transition-state theory on optB88-vdW//r2SCAN+rVV10 gives tetrakis(dimethylamido)hafnium adsorbed on a full inhibitor layer of acetylacetone (enol) (bound by Hacac → C5H7O2* + ½ H2; 2.4 per nm²), less one molecule per cell, on bare Pt(111) (1.67 nm² cell) (remark: not checked against measurements; with estimated vibrations) an activation energy for molecular desorption from the Arrhenius equation at 250 °C of 1.23 eV, a base-10 logarithm of the rate constant for desorption of the intact molecule in s⁻¹ at 150 °C of 4.4, a base-10 logarithm of the rate constant for desorption of the intact molecule in s⁻¹ at 250 °C of 7.2 and a base-10 logarithm of the rate constant for desorption of the intact molecule in s⁻¹ at 350 °C of 9.1.